Computed values

| Formula | Space group | Method | Remark | Result | experiment |
|---|---|---|---|---|---|
| P2Se5 (diphosphorus pentaselenide) | P21/c | B3LYP | it relaxed far from the starting structure | a 9.764 Å; length of lattice vector b 37.449 Å; c-axis length 8.264 Å; unit cell parameter beta 131.23 deg | - |
| pyrite-type nickel diselenide | Pa-3 | PBE0 | - | a 6.087 Å | a = 5.95 Å (pyrite type) |